Computed values

CuAlSeS in I212121 was studied in HSE06 with spin-orbit coupling where it matters, at 300 K, where its density-of-states mass of the holes in HSE06 equals 1.15 mₑ.